HISS predicts that N replacing O near the interface of an amorphous HfO2 layer on amorphous InGa3Zn2O8 (6.4 Å deep in a-InGa3Zn2O8, measured from interface 1) (remark: one site in one model; shallow levels aren't counted) has a q(E_F = E_VBM), a-InGa3Zn2O8 of 1 e and an equilibrium charge state at E_F = E_C in a-InGa3Zn2O8 of -1 e. LAK on r2SCAN geometries predicts that a Ga atom (bonded to 5 O; 3.86 Å from the defect) at interstitial H (charge -1; as a hydroxyl; nearest metals Zn at 2.3 Å, In at 2.5 Å, Zn at 2.5 Å, In at 2.6 Å and Ga at 2.7 Å) in non-crystalline In–Ga–Zn oxide with [In]:[Ga]:[Zn] = 2:1:2 (remark: such values missed their lab check; a learned potential made the glass; it may ionize in a larger cell; metals trap two of the electrons, and in HSE06 such forms are almost never as stable as charge +1; includes a lasting rearrangement of the glass) has a gallium-71 quadrupolar coupling C_Q of -20.4 MHz.